Relaxed structures from a DFT study of Al on Ga's site near the interface of amorphous Al2O3 on amorphous InGa3Zn2O8

They can include metastable forms and reference structures, such as a clean host or a free molecule. Learned potentials proposed many of the starting structures, and made any amorphous part.

A periodic cell (Al53Ga29In10O158Zn20), relaxed in r2SCAN:
270
Lattice="11 0 0 0 11 0 0 0 25.3497" pbc="T T T"
Ga 8.353 3.902 0.228
O 7.856 9.368 0.226
O 0.274 9.902 0.288
In 2.502 3.898 0.437
Zn 7.548 0.318 0.706
Zn 3.589 0.678 0.68
O 5.612 7.196 0.754
Ga 9.576 9.083 0.927
Ga 5.534 5.23 0.952
Ga 3.425 7.338 0.997
O 5.785 3.187 1.206
O 3.677 5.468 1.153
O 8.938 5.462 1.155
In 10.97 6.187 1.237
O 1.504 7.722 1.19
O 8.959 2.823 1.621
O 2.981 2.287 1.683
Zn 10.908 2.865 1.7
O 3.28 10.11 1.739
O 0.349 0.985 1.765
Zn 1.433 9.693 1.904
O 8.979 10.546 2.135
O 6.273 0.348 2.186
O 0.772 4.464 2.323
O 9.864 7.79 2.333
Ga 6.037 2.092 2.618
O 6.009 5.497 2.791
Zn 8.298 6.397 2.768
O 3.918 7.818 2.774
O 7.26 7.991 3.114
Ga 10.285 0.365 3.16
Zn 8.676 3.677 3.283
Ga 5.617 7.282 3.296
Ga 2.823 2.002 3.464
Ga 3.844 9.862 3.457
In 7.29 10.008 3.471
O 0.376 9.821 3.61
O 4.649 2.541 3.865
Zn 4.783 4.579 3.913
O 0.956 6.722 3.881
O 7.268 2.444 3.962
Ga 10.704 8.062 3.97
Ga 1.264 4.817 4.07
O 2.853 0.338 4.151
O 10.014 1.852 4.274
O 8.73 5.239 4.312
Zn 2.806 7.13 4.325
O 5.419 9.763 4.391
O 1.747 2.946 4.574
O 3.108 5.202 4.666
O 8.674 10.669 4.925
O 2.959 8.905 5.049
O 5.158 7.209 5.139
Zn 1.596 10.317 5.144
Ga 8.333 1.514 5.218
Ga 5.534 2.454 5.546
O 5.927 4.273 5.628
O 10.044 7.989 5.66
Zn 10.738 2.905 5.836
O 0.536 4.706 5.823
Ga 4.639 8.837 5.968
O 6.682 1.142 6.127
In 7.84 4.986 6.226
Zn 4.838 5.874 6.425
O 8.787 2.869 6.495
In 2.476 3.864 6.503
Zn 10.763 6.316 6.609
O 4.085 2.439 6.715
In 9.155 9.57 6.703
O 0.545 10.261 6.713
O 4.579 10.431 6.983
O 7.135 9.146 7.235
O 0.995 2.463 7.413
Ga 6.353 10.796 7.394
O 9.204 5.746 7.516
O 1.318 7.05 7.528
Zn 1.515 0.578 7.744
O 3.658 5.093 7.737
O 6.349 6.023 7.67
O 4.252 8.027 7.782
Ga 0.847 8.739 7.837
O 8.88 0.264 8.041
Ga 4.479 1.911 8.422
In 8.073 2.211 8.475
O 10.12 8.93 8.614
O 6.156 1.158 8.704
Zn 2.914 6.703 8.705
Ga 3.895 9.766 8.651
O 3.177 0.732 8.847
In 6.235 7.813 8.823
Ga 5.482 4.829 8.941
O 2.069 9.519 8.908
O 7.163 3.993 9.069
Ga 0.401 2.724 9.174
Zn 8.795 5.135 9.282
O 9.693 3.217 9.534
O 0.312 0.845 9.61
O 4.54 3.291 9.635
O 5.519 9.691 9.611
Ga 9.662 10.866 9.726
O 1.633 3.932 9.845
O 4.87 6.287 9.961
O 7.806 7.373 10.126
Ga 9.54 7.931 10.085
Zn 1.986 0.076 10.337
O 10.071 6.212 10.41
Zn 6.352 0.204 10.548
O 8.268 0.96 10.525
O 2.106 6.921 10.609
Ga 3.145 3.358 10.81
O 9.845 9.509 11.111
In 0.763 5.366 11.174
O 3.047 9.819 11.294
O 2.554 1.747 11.489
In 9.174 2.536 11.64
Ga 4.474 6.358 11.773
Zn 7.887 6.256 11.877
Ga 2.263 8.297 11.852
O 5.39 0.906 12.076
O 0.002 3.433 12.095
O 8.155 4.342 12.127
O 3.577 4.661 12.053
O 6.092 6.918 12.406
O 10.535 0.712 12.494
Zn 3.724 0.112 12.555
Ga 1.146 1.589 12.712
Al 10.482 9.908 12.764
O 3.52 7.481 12.956
O 0.712 8.531 12.972
O 0.597 5.699 13.236
Ga 6.261 1.692 13.445
O 1.998 0.061 13.501
O 8.468 7.31 13.507
O 8.156 1.947 13.618
Ga 6.801 8.149 13.647
O 6.018 3.492 13.659
Al 7.788 4.032 13.836
Zn 4.178 4.077 13.773
Al 0.16 4.092 13.854
O 6.636 9.966 13.861
O 1.359 2.773 14.027
Al 0.705 7.161 14.191
O 9.758 10.103 14.383
O 9.511 4.065 14.533
Ga 9.364 0.926 14.779
Al 3.754 7.511 14.804
O 7.345 5.413 14.902
O 4.175 5.681 14.978
O 5.739 7.586 15.139
O 3.417 9.319 15.096
O 5.553 1.3 15.169
O 2.091 6.836 15.187
Al 2.058 10.488 15.154
Al 8.767 6.573 15.278
O 10.416 7.339 15.325
Al 6.485 10.771 15.396
O 3.302 3.418 15.506
Al 5.786 5.785 15.721
Al 1.524 2.534 15.802
O 0.817 4.321 15.769
Al 2.517 5.162 15.806
O 10.536 1.952 15.857
Al 9.963 8.995 15.884
O 8.065 0.322 16.031
O 2.32 0.971 16.049
O 8.282 8.236 16.042
O 0.688 9.702 16.023
Al 4.806 2.682 16.191
Al 9.839 3.674 16.344
O 5.772 4.123 16.569
O 5.753 9.76 16.596
O 9.041 5.288 16.813
Al 6.661 8.193 16.771
Al 4.082 9.325 16.768
O 8.143 2.916 16.89
O 4.026 7.61 16.993
O 6.65 6.39 17.236
Al 7.397 4.522 17.262
Al 8.011 1.289 17.531
O 2.594 5.307 17.56
O 2.924 10.199 17.642
O 4.351 1.927 17.677
O 1.603 2.608 17.745
Al 1.159 9.646 17.763
Al 2.732 1.029 17.918
Al 2.879 6.965 18.144
O 10.26 9.166 18.131
O 10.391 3.525 18.157
O 1.446 7.98 18.226
O 6.593 0.656 18.357
Al 1.266 4.359 18.37
O 9.43 0.886 18.507
Al 10.993 1.855 18.526
O 6.959 8.552 18.495
O 0.97 0.256 18.565
O 0.212 5.759 18.634
Al 9.536 5.096 18.935
Al 7.334 6.833 18.941
O 7.61 4.794 19.035
Al 10.808 7.474 18.958
O 9.075 6.89 19.114
Al 5.186 1.576 19.23
Al 6.453 10.076 19.387
Al 9.529 10.298 19.351
O 4.793 9.364 19.633
O 3.437 0.953 19.69
O 3.531 6.794 19.757
O 6.043 2.918 20.141
O 1.986 4.247 20.071
O 6.045 6.445 20.105
O 0.553 1.936 20.236
O 8.035 10.141 20.239
Al 1.079 0.185 20.466
Al 6.239 4.703 20.508
O 5.754 0.471 20.639
Al 4.984 7.839 20.619
O 2.18 9.758 20.594
O 9.862 4.709 20.666
O 0.253 7.538 20.684
Al 3.862 10.486 20.681
Al 3.025 5.507 20.828
O 10.524 10.367 20.772
Al 1.392 3.044 21.256
O 4.452 4.618 21.402
Al 6.644 1.817 21.492
Al 0.105 5.856 21.514
Al 1.8 8.168 21.529
O 6.324 8.61 21.597
O 1.864 6.26 21.916
O 3.671 8.19 21.875
Al 7.688 9.588 21.89
O 8.328 2.348 21.974
O 7.269 4.881 22.026
Al 8.957 4.213 22.138
O 1.091 0.438 22.268
O 2.77 2.464 22.267
O 0.479 3.98 22.398
O 3.986 10.926 22.499
Al 10.71 10.202 22.584
Al 4.21 3.411 22.676
O 9.179 9.073 22.715
O 9.855 6.046 22.764
O 7.178 0.113 22.854
O 5.698 2.466 22.856
O 0.901 8.855 23.04
Al 2.562 0.836 23.051
Al 6.65 5.769 23.439
Al 8.523 1.37 23.466
O 5.077 6.397 23.462
Al 9.316 7.487 23.544
Al 4.281 7.916 23.479
Al 5.451 10.806 23.533
O 10.024 0.487 23.883
O 9.312 3.772 23.945
O 7.648 7.117 24.04
Al 0.079 3.975 24.075
O 5.451 9.144 24.149
O 4.097 3.495 24.439
O 2.953 8.026 24.638
O 2.144 0.563 24.706
Al 5.752 2.599 24.773
O 6.688 4.584 24.828
Al 1.123 8.402 24.781
O 5.168 0.866 24.912
O 7.579 1.92 24.874
O 0.965 5.175 24.998
O 10.333 7.711 24.988
O 0.548 2.607 25.098
Al 6.642 8.193 25.07
Al 0.436 0.759 25.241

A periodic cell (Al53Ga29In10O158Zn20, charge -1, net moment 1 μB), relaxed in r2SCAN:
270
Lattice="11 0 0 0 11 0 0 0 25.3497" pbc="T T T"
Ga 8.359 3.91 0.213
O 7.862 9.375 0.206
O 0.282 9.9 0.263
In 2.501 3.898 0.427
Zn 7.575 0.338 0.714
Zn 3.6 0.674 0.681
O 5.596 7.183 0.704
Ga 9.579 9.088 0.917
Ga 5.531 5.227 0.955
Ga 3.43 7.337 0.996
O 3.673 5.464 1.144
O 8.938 5.47 1.133
O 5.77 3.191 1.191
O 1.507 7.723 1.186
In 10.976 6.186 1.252
O 8.971 2.823 1.588
O 2.978 2.285 1.667
Zn 10.916 2.857 1.69
O 3.284 10.088 1.709
O 0.348 0.975 1.752
Zn 1.427 9.708 1.896
O 8.977 10.557 2.112
O 6.262 0.353 2.163
O 0.784 4.453 2.307
O 9.854 7.799 2.317
Ga 6.024 2.097 2.609
Zn 8.287 6.402 2.75
O 5.995 5.506 2.789
O 3.921 7.81 2.772
O 7.24 8.002 3.069
Ga 10.271 0.373 3.163
Zn 8.706 3.665 3.271
Ga 5.611 7.283 3.332
Ga 3.837 9.852 3.436
Ga 2.809 2.009 3.452
In 7.276 10.016 3.461
O 0.367 9.827 3.594
O 0.93 6.713 3.845
O 4.633 2.537 3.855
O 7.272 2.462 3.917
Zn 4.758 4.575 3.901
Ga 10.691 8.068 3.959
O 2.846 0.333 4.111
Ga 1.253 4.804 4.067
O 9.995 1.888 4.247
O 8.719 5.247 4.282
Zn 2.773 7.133 4.311
O 5.406 9.759 4.38
O 1.74 2.946 4.571
O 3.09 5.216 4.662
O 8.677 10.694 4.892
O 2.943 8.906 5.029
Zn 1.593 10.338 5.13
Ga 8.298 1.535 5.192
O 5.162 7.216 5.159
Ga 5.467 2.451 5.562
O 5.889 4.261 5.609
O 10.028 8.003 5.642
O 0.506 4.706 5.812
Zn 10.695 2.907 5.856
Ga 4.616 8.849 5.967
O 6.638 1.135 6.077
In 7.81 4.996 6.191
Zn 4.803 5.851 6.409
O 8.738 2.879 6.48
In 2.425 3.87 6.536
Zn 10.741 6.329 6.594
O 4.026 2.431 6.732
In 9.125 9.592 6.685
O 0.551 10.29 6.699
O 4.533 10.448 6.984
O 7.085 9.163 7.189
O 0.939 2.459 7.428
Ga 6.316 10.818 7.372
O 9.178 5.751 7.487
O 1.311 7.055 7.501
O 6.317 6.003 7.649
Zn 1.511 0.599 7.744
O 3.637 5.097 7.747
O 4.214 8.045 7.772
Ga 0.843 8.752 7.797
O 8.834 0.266 8.058
Ga 4.433 1.921 8.447
In 8.031 2.229 8.469
O 10.108 8.925 8.537
O 6.118 1.17 8.687
Zn 2.891 6.715 8.696
Ga 3.86 9.785 8.662
In 6.187 7.827 8.762
O 3.137 0.736 8.896
Ga 5.451 4.833 8.948
O 2.036 9.516 8.92
O 7.125 4.001 9.132
Ga 0.363 2.731 9.205
Zn 8.769 5.139 9.248
O 9.645 3.229 9.518
O 5.477 9.698 9.631
O 0.243 0.867 9.708
O 4.504 3.294 9.663
O 1.626 3.952 9.797
Ga 9.596 10.889 9.76
O 4.856 6.312 9.958
O 7.778 7.339 9.995
Ga 9.502 7.928 9.961
Zn 1.897 0.04 10.361
O 10.058 6.24 10.38
Zn 6.303 0.232 10.554
O 8.21 0.972 10.553
O 2.118 6.943 10.622
Ga 3.086 3.353 10.818
In 0.763 5.409 11.136
O 9.8 9.479 11.065
O 2.973 9.818 11.348
O 2.459 1.765 11.535
In 9.128 2.574 11.63
Zn 7.861 6.307 11.735
Ga 4.439 6.384 11.755
Ga 2.178 8.3 11.899
O 5.318 1.028 12.049
O 10.993 3.519 11.964
O 3.533 4.688 12.037
O 8.237 4.459 12.154
O 6.093 6.897 12.415
Zn 3.668 0.186 12.518
O 10.298 1.104 12.826
Ga 1.078 1.571 12.798
Al 9.871 9.057 12.825
O 3.49 7.481 12.974
O 8.549 7.862 12.954
O 0.579 8.322 12.983
O 0.633 5.637 13.27
Ga 6.187 1.867 13.392
O 1.959 0.081 13.513
Ga 6.778 8.239 13.523
O 8.031 2.11 13.623
O 5.995 3.679 13.67
Al 0.064 4.047 13.673
Zn 4.115 4.141 13.756
Al 7.837 4.08 13.831
O 6.586 10.033 13.766
O 1.303 2.86 14.069
Al 0.71 7.046 14.261
O 9.727 9.988 14.338
Ga 9.463 0.922 14.558
O 9.563 4.023 14.595
O 7.522 5.603 14.786
Al 3.759 7.505 14.804
O 4.226 5.712 15.012
O 5.543 1.363 15.114
O 5.794 7.619 15.078
O 3.375 9.303 15.087
Al 2.02 10.486 15.142
O 2.106 6.795 15.254
O 10.35 7.276 15.325
Al 6.505 10.843 15.298
O 3.323 3.433 15.496
Al 5.902 5.794 15.611
Al 8.788 6.495 15.74
Al 1.484 2.515 15.838
O 8.114 0.339 15.901
O 10.571 1.891 15.886
Al 2.579 5.134 15.874
Al 9.963 9.009 15.861
O 2.333 0.965 16.038
O 0.675 9.683 16.034
O 0.888 4.282 16.119
O 8.296 8.232 16.071
Al 4.827 2.699 16.157
Al 9.885 3.564 16.384
O 5.861 4.13 16.474
O 5.768 9.816 16.5
Al 6.619 8.225 16.722
Al 4.101 9.373 16.722
O 8.162 2.86 16.93
O 9.049 5.175 16.925
O 4.126 7.662 17.007
O 6.757 6.384 17.158
Al 7.386 4.406 17.354
Al 8.065 1.2 17.462
O 2.722 5.321 17.616
O 2.943 10.2 17.637
O 4.396 1.948 17.654
O 1.635 2.535 17.804
Al 1.18 9.625 17.773
Al 2.765 1.028 17.918
Al 2.964 6.993 18.148
O 10.386 3.46 18.211
Al 1.263 4.354 18.221
O 1.494 7.958 18.211
O 10.29 9.118 18.15
O 6.63 0.617 18.314
O 6.934 8.551 18.447
O 9.451 0.816 18.491
O 0.98 0.21 18.599
Al 0.016 1.809 18.556
O 0.203 5.743 18.559
Al 9.559 5.06 18.948
Al 7.338 6.846 18.917
Al 10.842 7.443 18.945
O 7.597 4.778 19.072
O 9.08 6.868 19.078
Al 5.23 1.559 19.202
Al 6.472 10.071 19.375
Al 9.55 10.249 19.359
O 3.498 0.933 19.663
O 4.821 9.357 19.652
O 3.55 6.824 19.784
O 1.949 4.264 20.026
O 6.053 2.916 20.116
O 6.048 6.448 20.071
O 8.049 10.072 20.228
O 0.552 1.895 20.271
Al 1.071 0.151 20.489
Al 6.23 4.706 20.508
O 5.817 0.47 20.612
Al 4.997 7.834 20.643
O 2.189 9.742 20.584
O 9.873 4.706 20.672
O 0.282 7.495 20.667
Al 3.866 10.469 20.675
Al 3.016 5.492 20.787
O 10.522 10.334 20.794
Al 1.395 3.059 21.219
O 4.448 4.602 21.359
Al 6.655 1.827 21.474
Al 0.136 5.829 21.532
Al 1.82 8.149 21.53
O 6.344 8.572 21.62
O 1.898 6.25 21.92
O 3.681 8.222 21.887
Al 7.696 9.568 21.895
O 8.334 2.348 21.964
O 7.267 4.886 22.018
Al 8.952 4.219 22.136
O 2.768 2.457 22.232
O 1.107 0.39 22.286
O 0.509 3.995 22.39
O 4.008 10.942 22.476
Al 10.715 10.176 22.605
Al 4.206 3.408 22.65
O 9.183 9.056 22.725
O 7.189 0.1 22.848
O 5.701 2.475 22.831
O 9.863 6.041 22.759
Al 2.575 0.838 23.044
O 0.902 8.819 23.033
Al 6.646 5.77 23.435
O 5.07 6.383 23.403
Al 8.523 1.362 23.456
Al 4.288 7.908 23.484
Al 5.461 10.805 23.527
Al 9.32 7.472 23.553
O 10.025 0.481 23.873
O 9.319 3.772 23.927
O 7.647 7.111 24.041
Al 0.086 3.976 24.065
O 5.453 9.145 24.146
O 4.089 3.497 24.411
O 2.956 8.012 24.632
O 2.159 0.57 24.699
Al 5.75 2.608 24.757
O 6.685 4.578 24.812
Al 1.128 8.384 24.78
O 5.16 0.878 24.888
O 7.575 1.922 24.855
O 0.961 5.178 24.992
O 10.337 7.703 24.988
O 0.552 2.602 25.077
Al 6.649 8.199 25.069
Al 0.447 0.757 25.231

A periodic cell (Al53Ga29In10O158Zn20), relaxed in r2SCAN:
270
Lattice="11 0 0 0 11 0 0 0 25.3497" pbc="T T T"
Ga 8.366 3.894 0.22
O 7.868 9.367 0.24
O 0.288 9.906 0.296
In 2.516 3.897 0.417
Zn 7.569 0.324 0.711
Zn 3.61 0.688 0.689
O 5.631 7.186 0.767
Ga 9.586 9.09 0.944
Ga 5.546 5.228 0.951
Ga 3.42 7.326 1.012
O 5.778 3.186 1.199
O 3.685 5.46 1.161
O 8.932 5.462 1.15
O 1.506 7.722 1.216
In 10.963 6.188 1.25
O 8.982 2.818 1.605
O 2.972 2.299 1.684
Zn 10.929 2.874 1.698
O 0.359 0.991 1.774
O 3.272 10.141 1.765
Zn 1.43 9.704 1.923
O 8.982 10.555 2.145
O 6.268 0.338 2.17
O 0.752 4.482 2.345
O 9.861 7.795 2.353
Ga 6.028 2.082 2.605
O 6.003 5.495 2.797
Zn 8.288 6.406 2.756
O 3.916 7.832 2.771
O 7.251 7.997 3.131
Ga 10.282 0.383 3.169
Zn 8.68 3.674 3.264
Ga 5.608 7.28 3.294
Ga 2.789 1.999 3.462
Ga 3.825 9.89 3.481
In 7.276 10.015 3.479
O 0.363 9.833 3.63
O 4.63 2.513 3.848
O 7.272 2.44 3.924
Zn 4.75 4.548 3.865
O 0.943 6.736 3.931
Ga 10.692 8.075 3.994
Ga 1.255 4.827 4.086
O 2.811 0.348 4.181
O 10.003 1.863 4.288
O 8.725 5.242 4.287
Zn 2.808 7.143 4.313
O 5.402 9.803 4.41
O 1.732 2.957 4.578
O 3.104 5.21 4.652
O 8.661 10.68 4.931
O 5.13 7.238 5.132
O 2.939 8.918 5.054
Ga 8.303 1.526 5.207
Zn 1.564 10.312 5.183
Ga 5.478 2.433 5.541
O 5.893 4.242 5.587
O 10.054 8.022 5.699
O 0.53 4.71 5.846
Zn 10.688 2.926 5.863
Ga 4.617 8.868 5.974
O 6.648 1.141 6.102
In 7.802 5.001 6.178
Zn 4.794 5.836 6.34
O 8.739 2.888 6.482
In 2.431 3.839 6.522
Zn 10.772 6.333 6.62
O 4.029 2.416 6.705
In 9.15 9.605 6.719
O 0.518 10.259 6.767
O 4.564 10.454 7.017
O 7.122 9.153 7.21
O 0.934 2.445 7.443
O 9.184 5.755 7.45
Ga 6.353 10.813 7.399
O 6.314 6.004 7.572
O 1.264 7.06 7.648
O 3.639 5.086 7.694
Zn 1.478 0.589 7.787
O 4.217 8.062 7.773
Ga 0.797 8.755 7.931
O 8.775 0.293 8.037
Ga 4.425 1.905 8.414
In 8.025 2.278 8.47
O 6.114 1.193 8.685
Zn 2.948 6.71 8.68
In 6.197 7.798 8.727
O 10.096 9.048 8.75
Ga 3.88 9.787 8.694
O 3.127 0.739 8.89
Ga 5.451 4.821 8.881
O 2.049 9.523 8.97
O 7.135 4.047 9.102
Ga 0.356 2.754 9.217
Zn 8.802 5.234 9.232
O 9.649 3.287 9.494
O 4.495 3.29 9.622
O 5.542 9.697 9.605
O 0.207 0.864 9.725
Ga 9.528 10.906 9.741
O 1.624 3.989 9.762
O 4.867 6.289 9.864
O 7.793 7.19 9.93
Ga 9.432 7.991 10.158
Zn 1.901 0.037 10.383
O 10.175 6.341 10.35
Zn 6.3 0.27 10.518
O 8.185 1.086 10.51
O 2.393 6.92 10.734
Ga 3.068 3.343 10.767
In 0.843 5.481 11.145
O 9.255 9.608 11.156
O 3.11 9.861 11.305
O 2.441 1.767 11.493
In 9.159 2.619 11.609
Ga 4.235 6.363 11.628
Zn 7.711 6.185 11.652
O 0.026 3.553 11.927
O 3.471 4.637 12.021
Ga 2.324 8.393 12.017
O 5.369 0.982 12.07
O 8.233 4.436 12.151
O 5.953 6.692 12.312
Zn 3.662 0.259 12.516
O 10.279 1.184 12.832
Ga 1.071 1.598 12.786
O 8.327 7.756 12.908
Al 8.74 9.462 12.894
O 3.634 7.517 13.036
O 0.85 8.382 13.034
O 0.673 5.641 13.242
Ga 6.184 1.932 13.367
O 1.974 0.125 13.484
Ga 6.559 7.973 13.465
O 8.022 2.133 13.627
Al 0.081 4.069 13.649
O 6.991 9.905 13.63
O 5.98 3.714 13.669
Al 7.848 4.084 13.84
Zn 4.096 4.185 13.752
O 1.307 2.876 14.061
Al 0.757 7.091 14.183
O 9.655 10.062 14.26
Ga 9.492 1.017 14.586
O 9.579 4.039 14.58
O 7.504 5.604 14.779
Al 3.724 7.483 14.866
O 5.561 1.3 15.042
O 4.217 5.686 15.06
O 5.766 7.589 15.076
O 3.356 9.311 15.069
Al 1.977 10.463 15.1
O 10.343 7.26 15.2
Al 6.604 10.818 15.193
O 2.088 6.761 15.265
O 3.327 3.403 15.494
Al 5.892 5.747 15.647
Al 8.816 6.479 15.695
Al 9.973 8.983 15.65
Al 1.504 2.508 15.836
O 8.135 0.369 15.882
O 10.59 1.911 15.887
Al 2.562 5.117 15.893
O 2.303 0.932 16.025
O 8.326 8.225 16.032
O 0.614 9.688 16.018
Al 4.837 2.655 16.134
O 0.883 4.271 16.125
Al 9.933 3.595 16.393
O 5.798 9.798 16.353
O 5.887 4.082 16.477
Al 6.653 8.224 16.696
Al 4.112 9.407 16.684
O 8.201 2.852 16.93
O 9.059 5.184 16.909
O 4.116 7.684 16.968
O 6.746 6.387 17.155
Al 7.415 4.383 17.36
Al 8.082 1.193 17.468
O 4.407 1.896 17.625
O 2.73 5.318 17.629
O 2.944 10.183 17.636
O 1.65 2.534 17.803
Al 1.144 9.616 17.779
Al 2.756 1.002 17.919
Al 2.975 7.002 18.14
O 10.403 3.468 18.227
O 1.505 7.949 18.201
O 6.638 0.598 18.301
Al 1.278 4.353 18.254
O 10.347 9.123 18.288
O 6.934 8.57 18.415
O 9.46 0.815 18.509
O 1.001 0.218 18.609
Al 0.03 1.812 18.573
O 0.215 5.745 18.592
Al 7.346 6.86 18.906
Al 9.571 5.068 18.975
Al 10.855 7.455 18.977
O 7.612 4.773 19.072
O 9.083 6.867 19.087
Al 5.235 1.552 19.194
Al 6.487 10.078 19.381
Al 9.56 10.257 19.406
O 3.514 0.93 19.664
O 4.844 9.36 19.675
O 3.569 6.83 19.778
O 1.974 4.261 20.041
O 6.051 2.925 20.108
O 6.068 6.459 20.07
O 8.049 10.044 20.249
O 0.57 1.902 20.285
Al 1.078 0.156 20.51
Al 6.243 4.716 20.505
O 5.843 0.481 20.613
O 2.194 9.743 20.608
O 9.88 4.709 20.698
O 0.289 7.494 20.701
Al 5.008 7.834 20.656
Al 3.871 10.47 20.682
Al 3.032 5.503 20.789
O 10.515 10.378 20.845
Al 1.418 3.059 21.234
O 4.47 4.625 21.375
Al 6.659 1.845 21.468
Al 0.152 5.827 21.556
Al 1.826 8.149 21.552
O 6.345 8.552 21.667
O 1.917 6.248 21.933
O 3.689 8.207 21.904
Al 7.702 9.552 21.919
O 8.338 2.346 21.975
O 7.274 4.891 22.026
Al 8.954 4.211 22.15
O 2.793 2.458 22.244
O 1.125 0.398 22.311
O 0.534 3.997 22.406
O 4.026 10.938 22.486
Al 10.727 10.188 22.634
Al 4.223 3.419 22.655
O 5.715 2.481 22.837
O 9.89 6.035 22.798
O 9.195 9.055 22.753
O 7.202 0.084 22.877
Al 2.597 0.841 23.059
O 0.912 8.825 23.062
Al 6.657 5.772 23.446
Al 8.527 1.352 23.464
O 5.078 6.384 23.479
Al 4.295 7.911 23.503
Al 5.474 10.797 23.54
Al 9.333 7.471 23.571
O 10.036 0.487 23.902
O 9.33 3.765 23.94
Al 0.094 3.985 24.073
O 7.661 7.106 24.062
O 5.455 9.143 24.182
O 4.106 3.5 24.419
O 2.171 0.576 24.716
O 2.962 8.018 24.661
Al 5.763 2.608 24.759
O 6.697 4.572 24.822
Al 1.134 8.393 24.804
O 5.172 0.879 24.899
O 7.586 1.921 24.869
O 0.971 5.181 25.012
O 10.341 7.709 25.019
O 0.567 2.615 25.097
Al 6.657 8.191 25.087
Al 0.458 0.766 25.245
